DFT results

Task: estimate the DFT-r2SCAN result for Lu$_2$Ti$_2$O$_7$ (space group C2/m, #12).
Answer: bulk elastic modulus 139 GPa

Q: What does DFT-r2SCAN give for Sc4PdPt3 (space group P4/mmm)?
A: The bulk elastic modulus is 144 GPa.

Q: What does DFT-r2SCAN give for MgZrPd$_2$Cu$_2$Al$_2$ (space group P$\bar{4}$m2, #115)?
A: The bulk elastic modulus is 129 GPa.

Task: estimate the DFT-r2SCAN result for HfCo$_4$Al$_8$ (space group I4/mmm, #139).
Answer: bulk elastic modulus 158 GPa

Q: What does DFT-r2SCAN give for NiAs-type TiAs (space group P6$_3$/mmc, #194)?
A: The bulk elastic modulus is 125 GPa.

Q: What does r2SCAN+rVV10 give for C5H6N2O5 (space group P-1)?
A: The bulk elastic modulus is 22 GPa.

Q: What does DFT-r2SCAN give for Ba$_2$SrAu$_6$ (space group P6/mmm, #191)?
A: The bulk elastic modulus is 53 GPa.

Q: What does r2SCAN+rVV10 give for In$_4$Bi (space group C2/m, #12)?
A: The bulk elastic modulus is 42 GPa.

Task: estimate the DFT-r2SCAN result for Ti6Ir5Zn (space group C2/m).
Answer: bulk elastic modulus 218 GPa

Task: estimate the DFT-r2SCAN result for LaAg$_5$ (space group F$\bar{4}$3m, #216).
Answer: bulk elastic modulus 86 GPa

Q: What does DFT-r2SCAN give for La$_2$AgAl$_7$ (space group P4mm, #99)?
A: The bulk elastic modulus is 77 GPa.

Task: estimate the DFT-r2SCAN result for HfPdPt6 (space group P4/mmm).
Answer: bulk elastic modulus 248 GPa

Task: estimate the DFT-r2SCAN result for MgCrAu$_6$ (space group P4/mmm, #123).
Answer: bulk elastic modulus 132 GPa

Q: What does r2SCAN+U give for CrVMoO$_7$ (space group P$\bar{1}$, #2)?
A: The bulk elastic modulus is 87 GPa.

Task: estimate the DFT-r2SCAN result for ScZr$_3$Ni$_2$ (space group Pmc2$_1$, #26).
Answer: bulk elastic modulus 102 GPa

Task: estimate the DFT-r2SCAN result for PtSiSb (space group P21/c).
Answer: bulk elastic modulus 134 GPa

Task: estimate the r2SCAN+rVV10 result for C12H8FeN2 (space group P21/m).
Answer: bulk elastic modulus 13 GPa

Task: estimate the DFT-r2SCAN result for Ta$_2$Cr$_3$Ga (space group R$\bar{3}$m, #166).
Answer: bulk elastic modulus 235 GPa

Task: estimate the DFT-r2SCAN result for V$_4$W$_3$Mo$_4$ (space group I4/mmm, #139).
Answer: bulk elastic modulus 256 GPa

Task: estimate the DFT-r2SCAN result for ZnSeO$_4$ (space group I$\bar{4}$, #82).
Answer: bulk elastic modulus 18 GPa

Task: estimate the r2SCAN+rVV10 result for SrCaMgSbP (space group Cmc2$_1$, #36).
Answer: bulk elastic modulus 44 GPa

Q: What does DFT-r2SCAN give for VSbS$_2$ (space group C2/c, #15)?
A: The bulk elastic modulus is 70 GPa.

Q: What does r2SCAN+U give for Mn$_2$FeTi$_3$(PO$_4$)$_6$ (space group R3, #146)?
A: The bulk elastic modulus is 128 GPa.

Q: What does DFT-r2SCAN give for ThAl$_4$C$_4$ (space group I4/m, #87)?
A: The bulk elastic modulus is 172 GPa.